Calculated properties

We ran r²SCAN+rVV10 with HSE06 band edges on a film of barium hydride iodide (001) (P4/nmm) on Sr4As2O(001) (I4/mmm) and found that its valence band step from Sr4As2O to BaHI is -2.17 eV and its conduction band step from Sr4As2O to BaHI is -0.424 eV.